First-principles data

GAM run on Na3TaSe4 [I-42m] finished: bulk modulus B0 = 19 GPa
r2SCAN run on BiBa2PO6 [Fm-3m, #225] finished: bulk modulus B0 = 152 GPa
r2SCAN run on Co2FeB4 [Immm, #71] finished: bulk modulus B0 = 279 GPa
PET-OMat-S (machine-learned potential) run on Cu4Mg4LaCa [P-1, #2] finished: bulk modulus B0 = 47 GPa
PET-OMat-S (machine-learned potential) run on In2Sc2Ga3N7 [I4/mmm, #139] finished: bulk modulus B0 = 175 GPa
vdW-DF-C09 run on In5PtHf [P4/mmm, #123] finished: bulk modulus B0 = 90 GPa
PBEsol run on Zr3CdO [Cmcm, #63] finished: bulk modulus B0 = 133 GPa
PET-MAD-S 1.6 (machine-learned potential) run on CdInZr4C2 [P-6m2, #187] finished: bulk modulus B0 = 104 GPa
r2SCAN run on In3Cr2Hf3 [Immm, #71] (remark: not the ground state) finished: bulk modulus B0 = 97 GPa
PET-OMat-S (machine-learned potential) run on AgCu5 [R32] finished: bulk modulus B0 = 130 GPa
MACE-MPA-0 (machine-learned potential) run on Al3Ni4Ti [I4/mmm, #139] finished: bulk modulus B0 = 165 GPa
SevenNet-0+D3(BJ) (machine-learned potential) run on HfBa2OS3 [Immm, #71] finished: bulk modulus B0 = 76 GPa
PBEsol run on GdCa3NP2 [Immm, #71] finished: bulk modulus B0 = 71 GPa
HSE03 run on Ru3Ni [Imm2] finished: bulk modulus B0 = 319 GPa
AM05 run on SnCdK2Br6 [R3, #146] finished: bulk modulus B0 = 22 GPa
SevenNet-0 (machine-learned potential) run on AlAgF6 [R-3] finished: bulk modulus B0 = 32 GPa
PBEsol run on Ni3FeMn2 [P4/mmm, #123] finished: bulk modulus B0 = 217 GPa
PBEsol run on Ir3FeMn4 [I4/mmm, #139] finished: bulk modulus B0 = 250 GPa
PBEsol run on Au6CdBi [Pmm2] finished: bulk modulus B0 = 126 GPa
r2SCAN run on W4TaZrTi2Si4 [Amm2, #38] finished: bulk modulus B0 = 223 GPa
PBEsol run on Al2MnV [P4/mmm, #123] finished: bulk modulus B0 = 141 GPa
PET-OMat-S (machine-learned potential) run on Ni4Pt3Co [Imm2, #44] finished: bulk modulus B0 = 202 GPa
HSE06 run on AlAsS4 [I-4] finished: bulk modulus B0 = 21 GPa
PBEsol run on In2MgTe4 [Ama2, #40] finished: bulk modulus B0 = 24 GPa